Calculated properties

crystal & symmetry & system & functional & remark & result \\
\hline
m-HfO2(001), bare and reconstructed, then with O replaced by 2 Cl at 2.8 per nm² & - & recoil ejection of HfCl from the surface, single trajectory, E_recoil = 17.78 eV, HfCl with its bridging ligands kicked collectively along the outward normal, 4 Hf–O + 1 Hf–Cl + 1 Cl–Hf bonds to the surface, Hf depth 3.39 Å below the top atom, cell area 1.06 nm², 0 K, leaving fragment = kicked atoms + ligands still attached − any lost & r2SCAN molecular dynamics & may be off, as the trajectory didn't conserve energy well & kinetic energy of the departing fragment along the normal (at 14.46 fs) 15.28 eV; kinetic energy of the departing fragment along the normal (at 27.07 fs) 11.90 eV; kinetic energy of the departing fragment along the normal (at 44.39 fs) 8.51 eV; kinetic energy of the departing fragment along the normal (at 65.39 fs) 6.23 eV; kinetic energy of the departing fragment along the normal (at 86.39 fs) 4.61 eV; kinetic energy of the departing fragment along the normal (at 112.9 fs) 3.40 eV \\
molybdenum thermal ALD on the Mo(321) surface by alternating Mo(CO)6 and N2H4 pulses & - & doses: 10 Pa for 2 s then 100 Pa for 10 s, with 5 s purges & a mean-field microkinetic model on rev-vdW-DF2 (worse than guessing on published processes) & this model missed its lab check; every site acts as a step edge in the model; the model has no sink for the precursor's carbon, so any that stays limits growth; saturation is unsure, as dense layers rebuild the surface; unlimited, CVD-like growth from an endless supply of gas, with solid C favoured; not yet steady & net Mo growth per cycle (200 °C) 9.3 atoms/nm²; net Mo growth per cycle (300 °C) 280 atoms/nm² \\
amorphous In-Ga-Zn-O (In:Ga:Zn = 1:2:1) & - & O atom (bonded to 3 Ga; 2.73 Å from the defect) at an O vacancy holding two H (charge +2; as one H on metal and a hydroxyl; the missing O was bonded to 2 Ga and 1 Zn; nearest metals Ga at 1.6 Å, Zn at 2.7 Å, Ga at 2.8 Å, Ga at 2.8 Å and Ga at 3.1 Å) & r2SCAN & not checked against measurements; a learned potential made the glass; without the cell's charged background, about 0.2 eV higher per unit of positive charge; with the core hole its sign may differ & initial-state O 1s binding-energy shift (relative to its element's mean in the defect-free film) 0.41 eV; initial-state O 1s binding-energy shift (relative to the same atom without the defect) 0.13 eV \\
zinc-blende GaAs & F-43m & As on Ga's site next to B on Ga's site, charge +1, Cs symmetry, local vibrational mode: the 2nd highest of 3 & RPBE at r2SCAN's lattice & - & harmonic wavenumber (64-site cell, one k-point) 503 cm-1 \\
GaN & - & (Fe_Ga + H_i) complex, global-minimum configuration found for each charge state & r2SCAN & not checked against measurements & lowest principal value of the elastic dipole (positive if it expands the crystal) (charge +1, Fermi level at the valence band top) 6.6 eV; middle principal value of the elastic dipole (positive if it expands the crystal) (charge +1, Fermi level at the valence band top) 10.0 eV; highest principal value of the elastic dipole (positive if it expands the crystal) (charge +1, Fermi level at the valence band top) 10.0 eV \\
amorphous indium-zinc oxide (2:1 In:Zn) & - & O atom (bonded to 4 In at 2.16 to 2.43 Å), defect-free, melt-quenched sample 3 & HSE06 on r2SCAN geometries & such values missed their lab check; a learned potential made the glass & quadrupole coupling C_Q of ¹⁷O 1.94 MHz \\
amorphous gallium-zinc oxide (1:5 Ga:Zn) & - & Ga atom (bonded to 4 O and 1 H; to 4 O without the defect; 1.79 Å from the defect) at an O vacancy with one H 2.5 Å away (charge -1; as H on metal; the missing O was bonded to 1 Ga and 3 Zn; the metals nearest to the vacant site are Ga at 1.6 Å, Zn at 1.6 Å, Zn at 1.7 Å, Zn at 2.5 Å and Ga at 3.2 Å) & HSE06 on r2SCAN geometries & such values missed their lab check; a learned potential made the glass; metals trap two of the electrons, and in HSE06 such forms are almost never as stable as charge +1 & quadrupole coupling C_Q of ⁷¹Ga 22.8 MHz \\
tetragonal HfSiO4 & No. 141 & Cd_Si & r2SCAN & - & Bader charge of the Cd atom (defect charge +2) 1.27 e; Bader charge of the Cd atom (defect charge +1) 1.27 e; Bader charge of the Cd atom (defect charge -2) 1.27 e; Bader charge of the Cd atom (defect charge -4) 0.47 e \\
amorphous In-Ga-Zn-O (In:Ga:Zn = 1:4:1) & - & O atom (bonded to 2 Ga and 1 Zn; 3.32 Å from the defect) at interstitial H (charge -1; as a hydroxyl; nearest metals Ga at 2.4 Å, In at 2.7 Å, Ga at 3.0 Å, Ga at 3.3 Å and Ga at 3.4 Å) & r2SCAN & not checked against measurements; a learned potential made the glass; metals trap two of the electrons, and in HSE06 such forms are almost never as stable as charge +1; includes a lasting rearrangement of the glass; without the cell's charged background, about 0.2 eV higher per unit of positive charge; with the core hole its sign may differ & initial-state O 1s binding-energy shift (relative to its element's mean in the defect-free film) 0.21 eV; initial-state O 1s binding-energy shift (relative to the same atom without the defect) 0.24 eV \\
adsorbate-free rutile-type TiO2(110) & - & etch step *OH + *OH → *O + H2O(g) (H2O forming from OH and a neighbouring OH; once the site has reacted with 2 HCl), surface area of 1.15 nm² per cell & r2SCAN+rVV10 & not checked against measurements; sensitive to the slab's thickness; the initial surface may have a lower form & reaction energy (to the separated products) 2.28 eV; reaction energy (to the adsorbed products, before desorption) 0.52 eV \\
alpha-TeO2 & P41212 & vanadium (V, which isn't a vacancy) on Te's site & DD-RSH-CAM & - & distance from the V atom to its nearest neighbour, O (charge +1) 1.60 Å; displacement of the V atom from the lattice site (charge +1) 0.33 Å; distance from the V atom to its nearest neighbour, O (charge 0) 1.70 Å; displacement of the V atom from the lattice site (charge 0) 0.41 Å; distance from the V atom to its nearest neighbour, O (charge -1) 1.83 Å; displacement of the V atom from the lattice site (charge -1) 0.22 Å \\
Si replacing Ti in the TiN(001)/m-HfO2(010)/TiN(001) stack with 7.5 additional O per square nanometre & - & interface 1, electrode-side interfacial plane, coordination 5 N + 1 O, 9.4×10^13 cm^-2 & HSE06 & one site in one model; far spins add noise; a hybrid's energy for a metal is a doubtful reference; not checked against measurements & formation energy at the electrode's Fermi level (against Si and hcp Ti) 2.78 eV \\
reaction Ru(CH2CHCH2)2(cod)* → Ru(CH2CHCH2)(CH2CCH2)(cod)* + H* on Ru(0001) precovered with 1.9 CH2CHCH2 per nm² & - & 1.59 nm² cell, cod: 1,5-cyclooctadiene & RPBE//rev-vdW-DF2 & it binds differently on the clean surface & energy of the transition state less that on the clean surface, both relative to the gas -0.09 eV \\
rock-salt ZnO co-doped with 8.33 at.% Na and 8.33 at.% Ga (cation basis) & - & zero pressure, one Zn40Na4Ga4O48 SQS & HSE06 on r2SCAN+rVV10 geometries & not checked against measurements & highest filled level relative to the wurtzite phase's (aligned at the anions) -0.16 eV; lowest empty level relative to the wurtzite phase's (aligned at the anions) 0.37 eV \\
m-ZrO2 & - & Ga_Zr, charge +2, spin 3/2, about C1 symmetry, nucleus: Zr with 7 O at 2.02 to 2.29 Å, 2.29 Å from the atom with the most spin & PBEsol on HSE06 geometries & a lower, rearranged state exists; the isotropic part lacks core polarization & axial ⁹¹Zr hyperfine coupling b (A∥ = a + 2b) -0.28 MHz \\
Ta_Nb in a-Ni60Nb40 & - & averaged over sites & r2SCAN & this method missed its lab check; a learned potential made the glass; only 2 sites gave a value; sites were chosen for an easy hop of the host's atom & activation energy of the vacancy hop relative to Nb's own (barrier difference less binding) 0.13 eV \\
hexagonal Ti3SiC2 & No. 194 & vanadium substitutional on Si & r2SCAN & not checked against measurements & solution energy (against bulk V and bulk Si) 1.41 eV \\
the gas-phase reaction MoCp2 + Si(OH)2(OSiH3)2 → MoH(OSi(OH)(OSiH3)2)Cp2 & - & second reactant: a molecular model of a geminal silanol; surface modeled: silica & transition-state theory with Eckart tunneling on PBE0-D3(BJ)//ωB97X-D3(BJ) & not checked against measurements; needs a change of spin, so may be far slower; another path, which needs no crossing of spins, may set the rate & log10 of the rate constant in cm³ molecule⁻¹ s⁻¹ (100 °C, singlet path, high-pressure limit) -20.2; log10 of the rate constant in cm³ molecule⁻¹ s⁻¹ (200 °C, singlet path, high-pressure limit) -19.7; log10 of the rate constant in cm³ molecule⁻¹ s⁻¹ (300 °C, singlet path, high-pressure limit) -19.3; log10 of the rate constant in cm³ molecule⁻¹ s⁻¹ (400 °C, singlet path, high-pressure limit) -19.0 \\
gaseous GaMe2(NC4H8) & - & name: dimethyl(pyrrolidino)gallium & CCSD(T)//ωB97X-D3(BJ) & not checked against measurements & adiabatic ionization energy 7.32 eV \\
amorphous In-Ga-Zn-O (In:Ga:Zn = 2:3:1) & - & O vacancy holding one H (charge 0; as H on metal; the missing O was bonded to 1 In, 2 Ga and 1 Zn; nearest metals Ga at 1.8 Å, Ga at 2.2 Å, In at 2.4 Å, Zn at 2.9 Å and Ga at 3.6 Å) & HSE06 on r2SCAN geometries & not checked against measurements; a learned potential made the glass; it may ionize in a larger cell; this form is never the stable one in HSE06 & standard deviation of the whole ESR pattern from In, Ga and H hyperfine splittings 132.0 mT; standard deviation of the whole ESR pattern from In, Ga and H hyperfine splittings (without the nucleus that adds most) 26.8 mT; participation ratio of the spin (as a share of a cell of about 170 atoms) 0.035 \\
amorphous In-Ga-Zn-O (In:Ga:Zn = 2:1:1) & - & O atom (bonded to 2 In, 1 Ga and 1 Zn; 2.79 Å from the defect) at an O vacancy with one H 2.3 Å away (charge -1; as H on metal; the missing O was bonded to 1 In, 1 Ga and 1 Zn; the metals nearest to the vacant site are Ga at 1.6 Å, In at 1.8 Å, Zn at 2.6 Å, Zn at 2.9 Å and Ga at 3.4 Å) & r2SCAN & not checked against measurements; a learned potential made the glass; metals trap two of the electrons, and in HSE06 such forms are almost never as stable as charge +1; without the cell's charged background, about 0.2 eV higher per unit of positive charge; with the core hole its sign may differ & initial-state O 1s binding-energy shift (relative to its element's mean in the defect-free film) 0.36 eV; initial-state O 1s binding-energy shift (relative to the same atom without the defect) 0.10 eV \\
orthorhombic ZrSi2 & No. 63 & S at a vacancy trap on the Zr sublattice & PBEsol on rescaled r2SCAN geometries & not checked against measurements & log10 of the vacancies per host atom needed to trap half of the S (100 °C) -31.9; log10 of the vacancies per host atom needed to trap half of the S (400 °C) -17.9; log10 of the vacancies per host atom needed to trap half of the S (800 °C) -11.4 \\
TiN(111) with a full NH adlayer extending the nitrogen sublattice & - & F atom (in F2HN, which has no bond to the surface; bonded to N; one of 2 alike) of reacted NF3 (split into F2HN (with H from the slab, with no bond to the surface) and F (on Ti)), adsorbed at an areal density of 1.08/nm² & r2SCAN on r2SCAN+rVV10 geometries & an idealized termination; other products may be lower & Bader charge of F (ground state) -0.38 e \\
4H-SiC (P63mc) doped with sulfur to 1.3×10²¹ cm⁻³ (2.78% of the silicon sites) & - & neutral dopants in a periodic cell, on a hexagonal site adjacent to 4 C, pure-host r2SCAN lattice, site symmetry m, spin-orbit coupling excluded & r2SCAN & not checked against measurements; another form is close in energy, and other methods may prefer it & shift of the valence band edge on doping (aligned at the host's cores) 0.042 eV; spectral weight kept by the valence band edge 82 %; share of the valence band edge on S 5.3 % \\